r2SCAN meta-GGA run on CaHfIr2Al (space group I-4m2) finished: electric field gradient (EFG) Vzz at hafnium nuclei = 11.1 ×10²¹ V/m²